1. α-cristobalite SiO2(101) with 4.9 single silanols per nm², N atom (in C5H15N2Si; bonded to 2 C and Si) of the adsorbed product of the step O-H* + SiMe2(NMe2)2 → O-SiMe(NMe2)2* + CH4, coverage 0.61 per nm²: r²SCAN+rVV10 (remark: the product may have lower forms) d_N-C 1.45 Å, d_N-Si 1.70 Å, height z (z = 0 at the top heavy atom of the adsorbate-free surface) 2.5 Å
2. hydroxylated monoclinic HfO2(-111), with 2.3 terminal OH and 2.3 bridging OH per nm², N atom (in C4H12HfN2; bonded to 2 C and Hf) of the adsorbed product of the step O-H* + O-Hf(NMe2)3* → (O)2Hf(NMe2)2* + HNMe2 (earlier: Hf(NMe2)4 binds at O-H and loses NMe2 as HNMe2), coverage 0.76 per nm²: r²SCAN+rVV10 (remark: the product may have lower forms) d_N-C 1.45 Å, d_N-Hf 2.02 Å, height z (z = 0 at the top heavy atom of the adsorbate-free surface) 2.0 Å
3. 3C-SiC [F-43m, no. 216], N interstitial, 3C polytype, charge +2, C2v symmetry: RPBE at r²SCAN's lattice N–C bond length at the defect 1.284 Å
4. clean Si-Co-Si trilayer-terminated CoSi2(111), N atom (bonded to 3 C, and to Si of the surface) of intact adsorbed NMe3, coverage 0.91 per nm²: r²SCAN+rVV10 d_N-C 1.48 Å, r(N_ads–Si_surf) 2.04 Å, height z (z = 0 at the top heavy atom of the adsorbate-free surface) 2.1 Å
5. adsorbate-free Ir(111), N atom (bonded to 2 C and Si, and to Ir of the surface; one of 2 alike) of intact adsorbed SiMe2(NMe2)2, coverage 0.98 per nm²: r²SCAN+rVV10 d_N-C 1.49 Å, d_N-Si 1.81 Å, r(N_ads–Ir_surf) 2.28 Å, height z (z = 0 at the top heavy atom of the adsorbate-free surface) 2.4 Å
6. adsorbate-free Ru(0001), N atom (in C4H12N2Si; bonded to 2 C and Si, and to Ru of the surface) of reacted SiH2(NMe2)2 (split into C4H13N2Si (on Ru) and H (on Ru)), coverage 0.99 per nm²: r²SCAN+rVV10 (remark: other products may be lower) d_N-C 1.47 Å, d_N-Si 1.82 Å, r(N_ads–Ru_surf) 2.23 Å, height z (z = 0 at the top heavy atom of the adsorbate-free surface) 2.3 Å
7. clean TiN(100), N atom (bonded to 2 C and Hf) of intact adsorbed Hf(NMe2)4, coverage 0.86 per nm²: r²SCAN+rVV10 d_N-C 1.45 Å, d_N-Hf 2.10 Å, height z (z = 0 at the top heavy atom of the adsorbate-free surface) 4.5 Å
8. bare (100)-oriented silicon surface with asymmetric dimers in a primitive (2×2) pattern, N atom (bonded to 2 C and Hf, and to Si of the surface; one of 2 alike) of intact adsorbed HfCp(NMe2)3, coverage 0.85 per nm²: r²SCAN+rVV10 (remark: partly dissociated, with a bond stretched by over 18%) d_N-C 1.48 Å, d_N-Hf 2.46 Å, r(N_ads–Si_surf) 1.86 Å, height z (z = 0 at the top heavy atom of the adsorbate-free surface) 1.4 Å